Calculations on YAcF6 [P42/m] with r2SCAN + spin-orbit coupling yield a spin splitting of the valence band of 0.00 meV, a coefficient α of the SOC-induced valence-band spin splitting of 0.00 eV Å, a CB spin splitting of 0.00 meV and a conduction-band spin-splitting coefficient α of 0.00 eV Å.
Calculations on Hf2AuSb3 [P-4m2] with r2SCAN yield an unscreened intraband plasma energy of 4.42 eV, a minimum unscreened plasma energy over polarizations of 2.39 eV, a first (lowest) plasmon energy of 16.78 eV, a plasmonic figure of merit −ε′/ε″ at 633 nm of 0.12, a solar absorptance at zero transmittance of 46 % and a luminous transmittance of a 10 nm thick film of 32 %.
Calculations on CeCrN2H [P4/mmm] with r2SCAN shifted to the HSE06 gap yield a calculated excess of the optical onset over the energy gap of 0.00 eV, an energy at which direct absorption first reaches 10 per micrometre of 1.55 eV, a direct-transition absorption coefficient α(589 nm) of 42 per μm and an ideal solar cell efficiency η (thickness L = 0.5 μm, direct absorption) of 33.0 %.
With r2SCAN, we obtain for LaIn3S6 [P21/m] a sulfur 3p occupation number per atom of 4.7 and a band center ε_3p − E_VBM of occupied S states of -2.20 eV.